| crystal | symmetry | theory | compression modulus [GPa] |
|---|---|---|---|
| Ti5TaRu6 | Immm | r²SCAN | 238 |